Calculated properties

Calculations on a top Y atom (originally bonded to 5 O) carrying 3 Cl and 1 DME (the surface has 3 H on its O atoms; DME = 1,2-dimethoxyethane) on clean (111) surface of bixbyite Y<sub>2</sub>O<sub>3</sub> (in-plane supercell area: 1.94 nm2) with r²SCAN+rVV10 (remark: a state may be metastable) yield a Bader charge q of the yttrium atom of 2.19 e, a total ligand charge by Bader partitioning of -2.44 e, an outward shift of the Y atom of 0.79 Å, a shortest Y–surface bond length of 2.16 Å and a CN of Y to the surface (remaining bonds, excluding ligands) of 3. With HSE06+rVV10 on r²SCAN+rVV10 geometries, we obtain for one Re atom on free-standing monolayer 1H-WSe2 with two neighbouring Se vacancies in the upper face (where it lands from above, in a periodic sheet of 79 atoms) a highest occupied eigenvalue aligned to the electrostatic vacuum potential on the atom's side of -5.21 eV and a lowest unoccupied molecular orbital (LUMO) energy with respect to the vacuum on the atom's side of the sheet of -4.04 eV. With HSE06 on r²SCAN geometries, we obtain for an O atom (bonded to 3 In and 1 Zn; 3.78 Å from the defect) at an O vacancy holding two H (charge +2; as one H on metal and a hydroxyl; the missing O was bonded to 4 In; nearest metals In at 2.1 Å, In at 2.3 Å, In at 2.3 Å, In at 2.7 Å and Zn at 3.7 Å) in amorphous In-Zn-O with In:Zn = 2:1 (remark: such values missed their lab check; a learned potential made the glass) an electric quadrupole coupling constant C_Q of the O-17 nucleus of 2.26 MHz. Calculations on the reaction AlMe* → Al* + Me* (further dissociation; following AlMe3 → AlMe2* + Me* and then AlMe2* → AlMe* + Me*; the grafted Al is bonded to four W of the surface) on bare W(110) surface (1.13 nm² simulation cell) with r²SCAN+rVV10 (remark: not checked against measurements) yield an activation energy of 0.72 eV and a reverse activation barrier E<sub>a</sub>(rev) of 0.08 eV. With BEEF-vdW on rev-vdW-DF2 geometries, we obtain for an ordered monolayer of the carboxylic acid C5H10O2 (R-COOH → RCOO* + ½ H2, R = butyl) on pristine Re(0001) (remark: not checked against measurements; a small difference, which magnifies errors) a ΔE<sub>rxn</sub> per additional molecule for a coverage change from 3.81 to 4.36 nm⁻² (exothermic if negative) of -2.1 eV and a ΔE<sub>rxn</sub> per additional molecule for a coverage change from 4.36 to 5.08 nm⁻² (exothermic if negative) of -1.5 eV. Calculations on the removal of one surface atom as H2O(g) on 7.5 HCl/nm² adsorbed on hydroxylated monoclinic ZrO<sub>2</sub>(001) with an initial bridging-OH coverage of 7.5 nm⁻² (in-plane supercell area: 1.07 nm2) with rev-vdW-DF2//r²SCAN+rVV10 (remark: not checked against measurements; a rebuilt layer, which a real surface needn't reach; an upper bound) yield a ΔE<sub>rem</sub> (minimum over sites found, any ligands supplied by the surface) of 1.22 eV. Calculations on Re on Mg's site in MgO (Fm-3m) (charge -1, no free-carrier scattering, 1e20 defects/cm³) with PBEsol (partly with r²SCAN force constants) + T-matrix and Boltzmann transport (remark: the same calculation in r2SCAN missed its lab check on dopants that give free carriers; the defect's scattering is probably a little low) yield a thermal conductivity (lattice part, 200 K) of 42.3 W m⁻¹ K⁻¹, a thermal conductivity (lattice part, 400 K) of 26.0 W m⁻¹ K⁻¹ and a thermal conductivity (lattice part, 600 K) of 18.1 W m⁻¹ K⁻¹. With rev-vdW-DF2, we obtain for the band of the in-plane vibration of H bonded to three Mo (mixed with the up-and-down vibration of H bonded to three Mo; 2 modes per cell) at the reacting site before the step SiH3* → SiH2* + H* (earlier: SiH4 dissociates at its bond to H) on bare Mo(110) (1.1 nm² cell) (remark: such values missed their lab check in r2SCAN+rVV10) an intensity-weighted centroid of the harmonic frequencies of 743 cm^-1. With r²SCAN on HSE06 geometries, we obtain for F on O's site next to Ti on Hf's site in HfSiO4 (I41/amd) (charge 0, spin 1/2, about Cs symmetry, nucleus: O with 1 Si at 1.63 Å, 1 Ti at 2.20 Å and 1 Hf at 2.21 Å, 2.2 Å from the atom with the most spin) an electric quadrupole interaction constant eQV_zz/h of O-17 of 3.02 MHz and a net spin within the atom's Voronoi cell of 0.011 electrons. Calculations on vacant N site near the boundary between non-crystalline Al<sub>2</sub>O<sub>3</sub> and non-crystalline Si<sub>3</sub>N<sub>4</sub> (a-Si<sub>3</sub>N<sub>4</sub> side, 1.2 Å from interface 2, site with 3 Si nearest neighbors) with HSE06 (remark: one site in one model; the defect moves or rebonds away from this site) yield a net spin polarization N↑ − N↓ in charge state 0 of 1 Bohr magnetons, a shortest Si-Si distance across the vacancy in charge state 0 of 2.72 Å and a highest Hirshfeld atomic spin density, on Si, q = 0 of 0.29 Bohr magnetons. Calculations on an O atom (bonded to 2 In and 1 Ga; 3.28 Å from the defect) at an O vacancy holding one H (charge -1; as H on metal; the missing O was bonded to 3 In and 1 Ga; nearest metals In at 1.6 Å, Ga at 1.7 Å, In at 2.4 Å, In at 2.4 Å and Ga at 3.6 Å) in amorphous In-Ga-O with In:Ga = 1:1 with LAK on r²SCAN geometries (remark: such values missed their lab check; a learned potential made the glass; metals trap two of the electrons, and in HSE06 such forms are almost never as stable as charge +1) yield an electric quadrupole coupling constant C_Q of the O-17 nucleus of 3.81 MHz. Calculations on Co (P63/mmc) (in uniaxial strain normal to (10-10), lateral lattice held) with r2SCAN (remark: not checked against measurements; this functional wrongly puts hcp cobalt above fcc, which may make its peak early; in PBEsol an instability sets in before the peak) yield an ideal strength under uniaxial strain (first maximum of the true stress) of 32.2 GPa and an engineering strain at the peak of the tensile stress–strain curve of 36 %. With G0W0@ωB97X-D3(BJ)//ωB97X-D3(BJ), we obtain for gaseous AsF2 (name: arsenic difluoride) (remark: not checked against measurements) an electron binding energy of occupied level 7, numbered downward from the highest with degenerate levels taken together of 16.4 eV, an electron binding energy of occupied level 8, numbered downward from the highest with degenerate levels taken together of 17.2 eV, an electron binding energy of occupied level 9, numbered downward from the highest with degenerate levels taken together of 20.7 eV, an electron binding energy of occupied level 10, numbered downward from the highest with degenerate levels taken together of 21.7 eV, an electron binding energy of occupied level 11, numbered downward from the highest with degenerate levels taken together of 36.6 eV and an electron binding energy of occupied level 12, numbered downward from the highest with degenerate levels taken together of 37.3 eV. With r²SCAN on r²SCAN+rVV10 geometries, we obtain for a C atom (bonded to 2 H and 2 C) of intact adsorbed EtCOOH on (001)-oriented anatase TiO<sub>2</sub> after surface hydroxylation (4.7 × 10¹⁴ terminal OH groups/cm²) (areal coverage of 0.78 per square nanometer) (remark: the real surface's full reconstruction is left out) a Q<sub>Bader</sub> of C (ground state) of 0.01 e, a Bader charge of C with the core hole (hole charge included) of -1.07 e and a change in adsorbate Bader electron population from the ground state to the core-hole state (overestimates electron transfer) of 0.13. With HISS, we obtain for C_Si near the SiO<sub>2</sub>/4H-SiC polar-face interfaces (model 3) (5.1 Å into the amorphous SiO2 from interface 1, the Si face, (0001), of 4H-SiC against SiO2, at a site bonded to 4 O, Fermi level at the VBM of 4H-SiC, against graphite and Si) (remark: one site in one model; not checked against measurements) an E^f (q = 0) of 7.87 eV and an E^f (q = -1) of 11.49 eV. Calculations on the La-Ta pair (La<sub>Zr</sub>–Ta<sub>Hf</sub>) in ordered Hf<sub>0.5</sub>Zr<sub>0.5</sub>O<sub>2</sub> (Pc, no. 7) (polar orthorhombic phase, Hf and Zr in alternate (001) planes, charge +1, spin 1/2, about C1 symmetry, nucleus: Hf with 7 O at 2.02 to 2.28 Å, 4.02 Å from the atom with the most spin) with HSE06 (remark: a lower, rearranged state exists) yield a net spin within the atom's Voronoi cell of 0.008 electrons, a spin-up minus spin-down p occupation in the atom's PAW sphere of 0.003 electrons and a d-projected spin magnetization within the atom's PAW sphere of 0.003 electrons. Calculations on the gas-phase transition structure for abstraction by Br from SiH<sub>2</sub>Cl<sub>2</sub>, forming SiHCl<sub>2</sub> and HBr (via the spin-doublet route) with ωB97X-D3(BJ) yield a r(Si–H) for the bond being broken of 2.66 Å, a bond order (Mayer) of the Si–H bond undergoing cleavage of 0.06, a Br···H separation in the nascent bond of 1.43 Å and a Br–H Mayer bond order (forming bond) of 0.94. Calculations on the reaction of HF with Si(GeH<sub>3</sub>)(OH)<sub>2</sub>–GeH<sub>3</sub> (model compound for SiGe) that cleaves the Si–Ge linkage in aqueous solution (2 additional explicit water molecules, 1 M etchant, associative mechanism) with ωB97M-V/C-PCM//B3LYP-D4 (remark: this method missed its lab check) yield a G<sub>rel</sub> of the reactant complex (RC) at 25 °C, with the infinitely separated reactants set to zero of 23.2 kJ/mol, a ΔG‡(TS1) relative to separated reactants (Si–F formation + 2 H transfers, 25 °C) of 69.5 kJ/mol, a free energy of intermediate 1 (adduct) at 25 °C with respect to the separated reactants of 59.4 kJ/mol, a Gibbs free energy of TS2 (Si–Ge bond cleavage) relative to the separated reactants at 25 °C of 75.4 kJ/mol, a relative Gibbs energy ΔG of INT2 (bond cleaved, incoming group bound to the central atom, 25 °C, separated reactants as zero) of 68.1 kJ/mol and a Gibbs free energy of the product complex relative to the separated reactants at 25 °C of -94.5 kJ/mol. Calculations on the C-Ti pair (C<sub>Si</sub>–Ti<sub>Si</sub>) in beta-Si<sub>3</sub>N<sub>4</sub> (P6<sub>3</sub>/m, no. 176) (total magnetization (μB): 0 for q = 0, 1 for q = -1, metastable minimum for q = 0) with HSE06 (remark: such values missed their lab check) yield a structural relaxation energy of the q = 0 state from the atomic positions of the q = -1 state of 0.70 eV, a Huang–Rhys factor S for relaxation in charge state 0 from the geometry of charge state -1 of 8.8, an effective vibrational quantum ħΩ at charge 0 along the generalized coordinate Q between charge states 0 and -1 of 68 meV, a structural relaxation energy of the q = -1 state from the atomic positions of the q = 0 state of 0.71 eV, a Huang–Rhys factor S for relaxation in charge state -1 from the geometry of charge state 0 of 9.1 and an effective vibrational quantum ħΩ at charge -1 along the generalized coordinate Q between charge states 0 and -1 of 67 meV. With r²SCAN ΔSCF on r²SCAN+rVV10 geometries, we obtain for a surface O atom (bonded to Ge, and to Al of the adsorbate; level with the adsorbate-free surface's top heavy atom) beside the adsorbed product of the step O-H* + AlMe2(OiPr) → O-AlMe(OiPr)* + CH4 on germanium (100) surface (2×1) whose dimers each carry one hydrogen atom and one OH group, with all the groups on the same side of the row (areal coverage of 0.78 per square nanometer) (remark: its lab check passed, but had no case like this; the product may have lower forms) a binding energy E<sub>b</sub> of the oxygen 1s level with respect to the vacuum level of the surface without adsorbates (calibrated to one measured line) of 534.43 eV. With DD-r²SCAN, we obtain for the Cl-vacancy pair (Cl<sub>Te</sub>–V<sub>Cd</sub>) in zincblende CdTe (lowest-energy configuration for each charge state) (remark: not checked against measurements) a relaxation volume in charge state +1 with the Fermi level at the valence band maximum of -6.8 Å³, a trace of the relaxation volume tensor for q = +1, E<sub>F</sub> at the CBM of 6.6 Å³, a (dE_f/dε_∥)_min over orientations, (001) biaxial strain, tension positive, q = +1, E<sub>F</sub> = E<sub>VBM</sub> of -14 meV/%, a largest (most positive) strain derivative of the formation energy among defect orientations, (001) biaxial tension, charge state +1, Fermi level at the valence band maximum of 62 meV/%, a minimum ∂E<sub>form</sub>/∂ε over orientations, uniaxial tension along [110] with lateral relaxation, charge state +1, Fermi level at E<sub>v</sub> of -11 meV/% and a strain coefficient of the formation energy (tension positive) for uniaxial loading along [110] with free lateral relaxation, most positive over orientations, charge +1, Fermi level at E<sub>V</sub> of 58 meV/%. With DD-PBE0 on HSE06 geometries, we obtain for a Ge substitutional on Si paired with a vanadium substitutional on Si in 4H-SiC (4H polytype, charge 0, spin 1/2, on the hexagonal site of Si and the quasi-cubic site of Si, about Cs symmetry, nucleus: Ge with 4 C at 1.95 to 1.97 Å, part of the defect, 3.14 Å from the atom with the most spin) (remark: the isotropic part lacks core polarization) an isotropic ⁷³Ge hyperfine constant of -0.49 MHz and a b(⁷³Ge) (hyperfine tensor with A∥ = a + 2b) of 0.17 MHz. Calculations on the first transition state in the aqueous cleavage of the Si-O bond of Si(OH)2F-OH by F⁻ with NH4⁺ (3 further explicit waters, etchant at 1 mol/L, its parts already together, associative path; at this point: Si-F forms) with ωB97M-V/SMD//B3LYP-D4 yield a Si(central)–O(leaving) Wiberg index of 0.78, a q<sub>IAO</sub>(central Si) of 1.97 e, an IAO charge on the leaving O of -0.93 e and a Wiberg bond order (WBO) of the forming silicon–fluorine bond of 0.17. Calculations on a Zn atom (bonded to 4 O; 3.19 Å from the defect) at interstitial H (charge -1; as H on metal; nearest metals Zn at 1.7 Å, Zn at 1.7 Å, Zn at 1.9 Å, Zn at 3.1 Å and Zn at 3.2 Å) in amorphous In-Zn oxide (In:Zn = 1:5) with r2SCAN (remark: such values missed their lab check; a learned potential made the glass; usually not the lowest form at this charge) yield an electric quadrupole interaction constant C_Q(⁶⁷Zn) of 8.7 MHz and an EFG tensor asymmetry of 0.67.